formula, space group, case, theory, remark, energy relative to the C2 order with 67% unlike pairs [meV/atom]
triclinic SnGe2O6, P1, "P1-ordered, unlike-pair fraction 67%", MACE-MPA-0 (machine-learned potential), -, 0.001
triclinic GeSiS2Se2, P1, "P1-ordered, unlike-pair fraction 58%", PBE, doubtful: it includes the strain energy of another functional's geometry, 0.179
monoclinic SeS2, C2, "P1-ordered, unlike-pair fraction 33%", r2SCAN+rVV10+SOC, doubtful: it includes the strain energy of another functional's geometry, -10.46